First-principles data

trigonal GaMgYGe2 [P3m1] was studied in r2SCAN (remark: metallic, and in good metals electrons carry most of the heat), where its electronic thermal conductivity by Wiedemann Franz at 300 K (PBEsol) equals 17 W/(m K), its bulk over shear modulus equals 1.50, its longitudinal sound speed equals 5.09 km/s, its transverse sound speed equals 3.03 km/s, its mean sound speed equals 3.35 km/s, its Debye temperature equals 357 K and its minimum lattice thermal conductivity equals 0.80 W/(m K).